Computed values

Crystal & System & Theory & Remark & Number of free electrons per dopant \\
\hline
InGaZnO4 (R3m) with Zr on 4% of the Ga sites (4.9×10²⁰ cm⁻³) & crystal with Ga and Zn in separate layers, periodic array of neutral dopants, at the undoped r2SCAN lattice, no spin-orbit coupling & DFT-r2SCAN & not checked against measurements & 1 \\
In2O3 (Ia-3) with Ge on 6.25% of the In sites (1.9×10²¹ cm⁻³) & periodic array of neutral dopants, site beside 6 O, at the undoped r2SCAN lattice, site symmetry -3, no spin-orbit coupling & HSE06 on r2SCAN geometries & not checked against measurements; another form is close in energy, and other methods may prefer it & 1 \\